Simulation summary

crystal	space group	functional	result
HfAg$_{9}$	C2/m, #12	r2SCAN	shortest Ag–Ag bond length 2.87 Å; nearest-neighbour Hf–Ag distance 2.89 Å
Tl2BiPuSe4	P2/m	r2SCAN+rVV10	nearest-neighbour Pu–Se distance 2.93 Å; nearest-neighbour Bi–Se distance 2.96 Å; nearest-neighbour Tl–Se distance 3.26 Å
AgIn$_{2}$	Fm-3m, #225	r2SCAN	nearest-neighbour Ag–In distance 2.86 Å
Sc$_{4}$MgPdCu$_{2}$	R-3m, #166	r2SCAN	nearest-neighbour Sc–Pd distance 2.73 Å; nearest-neighbour Sc–Cu distance 2.77 Å; nearest-neighbour Sc–Mg distance 2.95 Å
TiGeO$_{3}$	R-3, #148	r2SCAN+U+rVV10	nearest-neighbour Ti–O distance 1.92 Å; nearest-neighbour Ge–O distance 1.95 Å
Tl2CoI4	P21/m	r2SCAN+U+rVV10	nearest-neighbour Co–I distance 2.60 Å; nearest-neighbour Tl–I distance 3.42 Å
Tl3GdBr6	P2_1/c	r2SCAN+rVV10	nearest-neighbour Gd–Br distance 2.82 Å; nearest-neighbour Tl–Br distance 3.22 Å
Tl$_{2}$Co$_{3}$ScF$_{12}$	C2/m, #12	r2SCAN+U	nearest-neighbour Co–F distance 1.96 Å; nearest-neighbour Sc–F distance 2.01 Å; nearest-neighbour Tl–F distance 2.76 Å
Ir$_{2}$CoSi	Cmcm, #63	r2SCAN	nearest-neighbour Ir–Si distance 2.39 Å; nearest-neighbour Co–Si distance 2.58 Å
La2Ni16Zn	R3m	r2SCAN	nearest-neighbour Ni–Zn distance 2.34 Å; shortest Ni–Ni bond length 2.37 Å; nearest-neighbour La–Ni distance 2.92 Å
LaGd3Cr4O12	Pm	r2SCAN+U	nearest-neighbour Cr–O distance 1.97 Å; nearest-neighbour Gd–O distance 2.29 Å; nearest-neighbour La–O distance 2.38 Å
Cs$_{2}$LaNpSe$_{4}$	P-3m1, #164	r2SCAN+rVV10	nearest-neighbour Np–Se distance 2.98 Å; nearest-neighbour La–Se distance 3.02 Å; nearest-neighbour Cs–Se distance 3.60 Å
Y$_{3}$Ag$_{3}$TeS$_{8}$	R-3m, #166	r2SCAN	nearest-neighbour Te–S distance 2.67 Å; nearest-neighbour Y–S distance 2.73 Å; nearest-neighbour Ag–S distance 2.80 Å
EuSn(AsO4)2	C2/m	r2SCAN	nearest-neighbour As–O distance 1.66 Å; nearest-neighbour Sn–O distance 2.02 Å; nearest-neighbour Eu–O distance 2.51 Å
Ti$_{6}$InBi	Pm-3, #200	r2SCAN	shortest Ti–Ti bond length 2.61 Å; nearest-neighbour Ti–In distance 2.96 Å; nearest-neighbour Ti–Bi distance 2.98 Å
HfNiRu$_{2}$B	P4/mmm, #123	r2SCAN	nearest-neighbour Ni–B distance 1.91 Å; nearest-neighbour Ru–B distance 2.06 Å; nearest-neighbour Hf–Ru distance 2.81 Å